Calculated properties

Task: estimate the AM05 result for ordered KI0.75Cl0.25 (Pm-3m).
Answer: formation energy -1.8 eV atom⁻¹

Task: estimate the r2SCAN result for La2Pt6Zn (P-3m1).
Answer: formation energy -1.0 eV atom⁻¹

Q: What does MACE-MPA-0 (machine-learned potential) give for ordered HgS0.25Se0.75 (Amm2)?
A: The formation energy is -0.2 eV atom⁻¹.

Task: estimate the rev-vdW-DF2 result for Al3GaS4I4 (Cm) (remark: doubtful: it includes the strain energy of another functional's geometry).
Answer: formation energy -1.0 eV atom⁻¹